According to MACE-MPA-0+D3(BJ) (machine-learned potential), a sheet of CdCl2-type NiI2 (R-3m) (1 layer) (remark: not the ground state) has a cleavage energy E_cl of 0.31 J/m2.

According to PBEsol, a neutral Te vacancy (next to 1 Bi and 2 Sb) in a sheet of Bi3SbSe2Te4 (20-atom cell) (remark: doubtful) has an electron affinity χ of 4.82 eV.

At the PBE level, FeNi₂GaN (P4/mmm) (remark: doubtful) shows an alloy formation enthalpy from the Pm3̄m parent compounds Fe₃GaN and Ni₃GaN of -35.61 meV per atom.

According to rev-vdW-DF2, a nanosheet of PbSe (Cmcm) (3 layers) has an electron affinity χ of 3.68 eV. Measurements on PbSe (Fm-3m) find an electron affinity of 4.2 eV.

According to PBE+D3(BJ), a (0001)-oriented surface of α-quartz GeO₂ (5.6 Å film) has an ionization potential of 7.80 eV.

At the PBE+D4 level, Al3InP2As2 (Fmm2) shows a calculated bandgap of 1.29 eV.

According to LDA, a sheet of MoSeTe (Cm) (2 layers) (remark: doubtful) has an average electron effective mass of 0.62 m_0.

According to PBEsol, a (100)-oriented surface of TaNbO₅ (Pmn2₁) (3.8 Å film) has a calculated bandgap of 2.64 eV.

At the SevenNet-l3i5+D3(BJ) (machine-learned potential) level, BiSb₅Se₂Te₇ (Cm) shows a mean atomic volume of 30.7 Å3/atom.

According to MACE-MPA-0+D3(BJ) (machine-learned potential), a sheet of InGaSeTe (P3m1) (1 layer) has a cleavage energy E_cl of 0.42 J/m2.

According to PBEsol, a neutral In vacancy in In2GaAlO6 (P-6m2) (30-atom cell) has a calculated largest eigenvalue gap in the neighborhood of the Fermi level of 1.998 eV and a calculated highest occupied to lowest unoccupied eigenvalue gap of 0.000 eV.

According to PBE, a (010)-oriented surface of BiSbO₄ (Cmmm) (3.7 Å film) has a surface energy σ of 0.68 J/m2.

According to LDA, a (100)-oriented surface of TaNb₃V₂C₆ (C2/m) (9.2 Å film) (remark: doubtful: it includes the strain energy of another functional's geometry) has a surface energy σ of 3.52 J/m2.

According to LDA+U, a Mg(Li) center in NaLiNb₂O₆ (R3) (1 in 4) (remark: doubtful) has a net spin magnetic moment per cell of 0.014 μB and a maximum local spin moment of 0.003 μB.

According to PBE0@PBE, the (010) surface of Ge5SSeTe3 (Cm) (6.2 Å film) has an electron affinity χ of 3.82 eV.

According to PBE, Sr₂ZrPbO₆ (P4/mbm) (remark: doubtful) has a hole effective mass (harmonic mean over directions) of 1.996 m_0.

At the MS2 level, a nanosheet of ordered GaTe₀.₅Se₀.₅ (P3̄m1) (1 layer) (remark: doubtful) shows an electron affinity χ of 4.03 eV.

At the LDA level, Ni₆Cu₂AgIn₃ (P6̄m2) shows a calculated bandgap of 0.00 eV.

At the HSE06@PBE level, a Br(S) center in Li₂AgNbS₄ (P4̄2m) (12.5% Br) shows a calculated largest eigenvalue gap in the neighborhood of the Fermi level of 2.045 eV, a calculated highest occupied to lowest unoccupied eigenvalue gap of 1.127 eV, a net spin magnetic moment per cell of 1 μB and a maximum local spin moment of 0.433 μB.

According to PET-OMat-S (machine-learned potential), a (101̄0)-oriented surface of InP (P6₃/mmc) (10.1 Å film) has a surface energy σ of 0.51 J/m2. Experiment gives InP (F-43m) a surface energy of 0.86 J/m² ((110) face, fracture surface energy).

At the PBEsol level, Chevrel-phase BaMo₆S₈ shows a density of states within about 0.4 eV of the Fermi energy of 0.550 states/eV per atom.

At the LDA level, a sheet of Bi3SbTe6 shows a calculated bandgap of 0.84 eV.

At the PBEsol level, an Ag(Pt) center in Mo₆PtAl (Pm3̄) (1 in 4) shows an a of 4.946 Å, a doped-site bond distance d_avg, averaged over the 12 nearest neighbours of 2.788 Å and a per-atom volume change ΔV/V_0 of 0.263 %.

At the PBE level, C substituting for N (site 2 of 3) in Ta4NbN5 (P-6m2) (20% C) shows a density of states within about 0.4 eV of the Fermi energy of 0.271 states/eV per atom.